Calculated properties

HISS predicts that a W–H defect pair (W$_{\mathrm{Hf}}$–H$_{\mathrm{i}}$) in m-hafnium(IV) oxide (μ$_{tot}$(q = -2) = 1 μB, μ$_{tot}$(q = -3) = 0 μB) (remark: this method missed its lab check) has a transition level above valence band (-2/-3) of 6.01 eV and a transition level below conduction band (-2/-3) of 0.57 eV. DD-RSH-CAM gives Rh on Cd's site in zinc-blende CdTe (F-43m) (remark: spin-orbit coupling matters here, and is left out; may be too deep; less sure for a partly filled d or f shell) a transition level above valence band (0/-1) of 1.40 eV and a transition level below conduction band (0/-1) of 0.57 eV. DD-r2SCAN gives a P–vacancy defect pair (P$_{\mathrm{C}}$–Va$_{\mathrm{C}}$) in 4H-carborundum (hh configuration (hexagonal C site + hexagonal C site), total magnetic moment 1 μB for q = 0 and 0 μB for q = -1) (remark: one charge is never the lowest (negative U)) a transition level above valence band (0/-1) of 2.32 eV and a transition level below conduction band (0/-1) of 1.18 eV. r2SCAN with HSE06 band edges gives Fe on Si's site in HfSiO4 (I41/amd) (remark: less sure for a partly filled d or f shell; the host's gap may be too narrow; this method missed its lab check) a transition level above valence band (+2/+1) of 0.62 eV, a transition level below conduction band (+2/+1) of 6.62 eV, a transition level above valence band (+1/0) of 1.62 eV, a transition level below conduction band (+1/0) of 5.62 eV, a transition level above valence band (0/-1) of 2.41 eV and a transition level below conduction band (0/-1) of 4.83 eV. HISS gives S-site N (N$_{\mathrm{S}}$) in 2H-moly disulfide (P6$_3$/mmc) (μ$_{tot}$(q = 0) = 1 μB, μ$_{tot}$(q = -1) = 0 μB) (remark: this method missed its lab check) a transition level above valence band (0/-1) of 0.26 eV and a transition level below conduction band (0/-1) of 1.06 eV. DD-RSH-CAM predicts that C-site Fe (Fe$_{\mathrm{C}}$) in Si$_2$CN$_4$ (silicon carbodiimide nitride) (Aea2) (remark: not converged with the cell's size; less sure for a partly filled d or f shell; the carriers may be the host's own; a charge may not be stable; this method missed its lab check) has a transition level above valence band (+2/+1) of 0.31 eV and a transition level below conduction band (+2/+1) of 7.15 eV. hybrid DFT (HSE06) predicts that Ta on Al's site in Al2SbAs (P-4m2) (an ordered alloy) (remark: spin-orbit coupling matters here, and is left out; less sure for a partly filled d or f shell) has a transition level above valence band (+1/0) of 0.58 eV and a transition level below conduction band (+1/0) of 0.76 eV. hybrid DFT (HSE06) gives a C–vacancy defect pair (C$_{\mathrm{N}}$–Va$_{\mathrm{Al}}$) in AlN (aluminium nitride) (total magnetization (μB): 0 for q = 0, 1 for q = -1, metastable minimum for q = -1) (remark: it has rearranged away from the named sites; one charge is never the lowest (negative U); the same atoms are lower as another defect) a transition level above valence band (0/-1) of 4.07 eV and a transition level below conduction band (0/-1) of 1.52 eV. DD-r2SCAN gives an Al–Li defect pair (Al$_{\mathrm{Zn}}$–Li$_{\mathrm{Zn}}$) in InGaZnO$_4$ (indium gallium zinc oxide) (P2/m) (cation-ordered structure, total magnetic moment 1 μB for q = +1 and 0 μB for q = 0) a transition level above valence band (+1/0) of 0.91 eV and a transition level below conduction band (+1/0) of 3.17 eV. hybrid DFT (HSE06) gives a Ga–N defect pair (Ga$_{\mathrm{Al}}$–N$_{\mathrm{O}}$) in α-aluminum(III) oxide (charge-state-specific ground-state geometry) (remark: the spin is unsure; not checked against measurements) a transition level above valence band (+1/0) of 1.31 eV, a pressure coefficient of the transition level's height above the valence band (+1/0) of -7 meV/GPa and a pressure coefficient of the transition level's depth below the conduction band (+1/0) of 59 meV/GPa. DD-RSH-CAM predicts that O-site P (P$_{\mathrm{O}}$) in α-quartz germanium(IV) oxide (remark: not converged with the cell's size; the carriers may be the host's own; a charge may not be stable; the host's gap may be too wide; this method missed its lab check) has a transition level above valence band (+6/+3) of 2.88 eV and a transition level below conduction band (+6/+3) of 5.50 eV. DD-r2SCAN gives Ga-site Fe (Fe$_{\mathrm{Ga}}$) in GaAs (gallium monoarsenide) (charge-state-specific ground-state geometry) a transition level above valence band (0/-1) of 0.57 eV, a pressure coefficient of the transition level's height above the valence band (0/-1) of 1 meV/GPa and a pressure coefficient of the transition level's depth below the conduction band (0/-1) of 112 meV/GPa. Measurements on GaAs (F-43m) find a defect level above the valence band of 0.49 eV (for Fe, acceptor, conductivity). r2SCAN+rVV10 with HSE06 band edges predicts that Bi-site Ti (Ti$_{\mathrm{Bi}}$) in rhombohedral dibismuth tritelluride (remark: spin-orbit coupling matters here, and is left out; less sure for a partly filled d or f shell; this method missed its lab check) has a transition level above valence band (+1/0) of 0.52 eV and a transition level below conduction band (+1/0) of 0.32 eV. DFT (r2SCAN) predicts that an additional manganese atom in the amorphous HfSiO$_4$ matrix (averaged over cells with only the lowest-energy site of each counted) (remark: not checked against measurements; a learned potential made the glass) has a transition level above valence band (+3/+2) of 0.66 eV and a transition level above valence band (+2/0) of 3.38 eV. G₀W₀@r2SCAN + r2SCAN relaxation energies gives La-site In (In$_{\mathrm{La}}$) in hexagonal lanthanum sesquioxide (remark: r2SCAN misplaces the host's 4f levels; the host's gap may be too narrow; not converged with the cell's size; not checked against measurements) a transition level above valence band (0/-2) of 3.60 eV. DD-RSH-CAM gives Sb-site Si (Si$_{\mathrm{Sb}}$) in ordered AlSb$_{0.75}$As$_{0.25}$ (P-43m) (atomically ordered alloy) (remark: spin-orbit coupling matters here, and is left out; may be too deep; this method missed its lab check) a transition level above valence band (0/-1) of 0.25 eV and a transition level below conduction band (0/-1) of 1.22 eV.